Calculated properties

Within G0W0@r2SCAN + r2SCAN relaxation energies, vanadium replacing scandium in bixbyite Sc2O3 (Wyckoff position 24d, coordinated by 6 O at an average distance of 2.12 Å) (remark: less sure for a partly filled d or f shell; the host's gap may be too narrow; not converged with the cell's size; not checked against measurements) is found to have a (2+/1+) double donor level above the valence band of 2.12 eV.
A defect pair of fluorine replacing oxygen and nitrogen replacing oxygen in B1 MgO (charge +1, spin 1/2, about C2 symmetry, nucleus: O with 6 Mg at 2.09 to 2.12 Å, 2.97 Å from the atom with the most spin, mean of 2 alike) was studied in HSE06, where its ¹⁷O principal hyperfine coupling constant (smallest in magnitude) equals -1.73 MHz, its oxygen-17 hyperfine interaction tensor eigenvalue with the middle absolute value equals -1.74 MHz, its largest-magnitude principal value of the ¹⁷O hyperfine tensor equals -16.0 MHz and its core-polarization contribution to the ¹⁷O isotropic hyperfine coupling constant equals 3.74 MHz.
Within r2SCAN+rVV10 with HSE06 band edges, the potassium interstitial in rhombohedral Sb2Te3 (space group R-3m, no. 166) (remark: a lower state may be missing; this method missed its lab check) is found to have a q_max (stable charge states) of 1 e and a lowest stable charge state q of 0.00 e.
Within RPBE on rescaled rev-vdW-DF2 geometries, Nb substituting for one Al atom at a depth of 2.1 Å in Al/Ru-terminated RuAl(110) (remark: the same calculation in rev-vdW-DF2 missed its lab check on pure metals) is found to have a substitutional energy of Nb at the Al site (μ_Nb and μ_Al from the pure solids) of -0.24 eV and a segregation energy E_seg with respect to the same type of site at a depth of 4.2 Å (negative if this site is favoured) of -0.06 eV.
An O atom (bonded to 3 In and 1 Zn at 1.90 to 2.21 Å) in amorphous In-Zn mixed oxide with a molar In-to-Zn ratio of 1:2 (quenched structure 5, no defects) was studied in LAK on r2SCAN geometries (remark: such values missed their lab check; a learned potential made the glass), where its ¹⁷O quadrupole coupling constant (C_Q) equals -2.31 MHz.
The reaction Si-O + HBr → Si-Br + H-O of one molecule with one Si-O bond in amorphous MgSiO3 (at the bond with the lowest transition state found) was studied in rev-vdW-DF2 on r2SCAN+rVV10 geometries (remark: barely checked against measurements; a learned potential made the glass; probably about 0.2 eV too low, to judge by coupled cluster on molecules; the search is unsure in glasses with a metal; the molecule may have easier ways to react; a higher saddle may lie on the way; includes the molecule's move from another atom, where it may react more easily), where its E_act with respect to the molecule's most favorable state next to the bond equals 0.04 eV.
Within optB88-vdW//rev-vdW-DF2, SiHCl2 adsorbed on Ni/Si-terminated NiSi(111) precovered with 1.9 dmap per nm² (1.54 nm² cell, dmap: 1-dimethylamino-2-propoxide) (remark: the same calculation in rev-vdW-DF2 missed its lab check on clean surfaces; the layer has a lower arrangement that the search missed; the clean surface's cell may differ in width) is found to have a change in adsorption energy relative to the clean surface (positive = weaker binding) of -0.27 eV.
Within HSE06, N on O's site next to a vacancy of La in hexagonal La2O3 (space group P-3m1) (charge -3, spin 1/2, on the O site with 6 La at a mean 2.73 Å, about C1 symmetry, nucleus: N with 5 La at 2.42 to 2.77 Å, part of the defect and with the most spin) is found to have a ¹⁴N Fermi contact hyperfine constant of 16.5 MHz, a dipolar hyperfine coupling T of ¹⁴N (A∥ = A_iso + 2T) of 37.0 MHz, a ¹⁴N nuclear quadrupole coupling constant of 5.73 MHz, an asymmetry of the EFG tensor of 0.05, an atomic spin population (Voronoi partitioning) of 0.897 electrons and a local s-channel spin population (PAW-sphere projection) of 0.017 electrons.
A defect pair of a monovacancy and the hydrogen interstitial in diamond-cubic Ge (at the measured lattice, charge -2, spin 1/2, about Cs symmetry, nucleus: Ge with 3 Ge at 2.47 to 2.54 Å and 1 H at 2.64 Å, with the most spin, mean of 2 alike) was studied in PBEsol on HSE06 geometries (remark: probably depends on the cell's size; sensitive to the k-mesh), where its atomic spin population (Voronoi partitioning) equals 0.108 electrons.
C_O near the a-SiO2/a-InGaZnO4 interface (model 2) (within non-crystalline InGaZnO4, 1.9 Å from interface no. 1) was studied in TASK (remark: one site in one model; shallow levels aren't counted; includes a wider rearrangement of the stack), where its charge state stable throughout the band gap of amorphous InGaZnO4 equals 6 e.
A defect pair of aluminum replacing germanium and yttrium replacing germanium in quartz-type GeO2 (charge -1, spin 1/2, about C1 symmetry, nucleus: O with 1 Al at 1.81 Å and 1 Y at 2.22 Å, with the most spin) was studied in HSE06, where its isotropic ¹⁷O HFCC equals -38.4 MHz, its electron–nuclear dipolar coupling constant T for ¹⁷O (A∥ = A_iso + 2T) equals -129 MHz, its ¹⁷O NQCC equals -15.9 MHz, its asymmetry of the EFG tensor equals 0.17, its atomic spin population (Voronoi partitioning) equals 0.896 electrons and its local s-channel spin population (PAW-sphere projection) equals 0.011 electrons.
Within HSE06, B on Si's site with added H near the interface of pseudomorphic Si0.75Ge0.25 on Si(001) (3.4 angstroms inside the silicon from interface 1) (remark: one site in one model; not checked against measurements) is found to have a passivation reaction energy relative to H2 molecules, with the Fermi level at Si0.75Ge0.25 midgap (negative if exothermic) of 0.71 eV.